- Na adatom on free-standing O-doped 1H-WSe$_2$ monolayer (one upper-face Se replaced by O), at the top of the penetration barrier: r²SCAN+rVV10 shortest Na-W distance 2.59 Å, distortion energy of the sheet 5.94 eV